pyrite-type SiN₂, point defect As_N, 1 in every 16 substituted / RS-DDH / computed largest spacing between adjacent energy levels near the Fermi level: 4.891 eV / computed electronic gap between occupied and empty levels: 4.891 eV
Cd₇STe₆ (R3m), point defect Al_Cd (site 5 of 7), 1 in every 21 substituted / GGA-PBEsol / computed largest spacing between adjacent energy levels near the Fermi level: 0.256 eV / computed electronic gap between occupied and empty levels: 0.000 eV
wolframite-type ScTaO₄ (P2/c), point defect Pb_Sc, 1 in every 4 substituted / AM05 / computed largest spacing between adjacent energy levels near the Fermi level: 2.123 eV / computed electronic gap between occupied and empty levels: 0.000 eV
Rb₂MnBr₄ (I4/mmm), point defect Se_Br (next to 1 Mn), 1 in every 16 substituted / r²SCAN / computed largest spacing between adjacent energy levels near the Fermi level: 1.886 eV / computed electronic gap between occupied and empty levels: 0.395 eV